Computed values

With PET-MAD-S 1.6 (machine-learned potential), we obtain for Ti₃Ir₃SiGe₂ in P6̄2m, No. 189 (remark: doubtful: the cell and its end members may not have kept one structure) a TiIrGe–TiIrSi mixing energy (P6̄2m endmembers as reference) of -25.91 meV atom⁻¹.